Simulation summary

With r2SCAN+rVV10, we obtain for Fm-3m TiN(100) on F-43m GaP(110) (remark: this method failed a lab check: work of separation) an ideal work of separation (W_sep) of 0.897 J/m2.